Simulation summary

* K3Ba2RuO6 in C2/m: DFT (r2SCAN) largest spin magnetic moment in an atom-centered sphere 1.65 μ_B
* Fe-W-Ga compound Fe₂WGa in Fm-3m, no. 225: DFT (r2SCAN) absorption cross section per unit volume of a small sphere in water from 400 to 700 nm 9.4 μm²/μm³, absorption cross section per unit volume of a small sphere in water from 700 to 1350 nm 4.2 μm²/μm³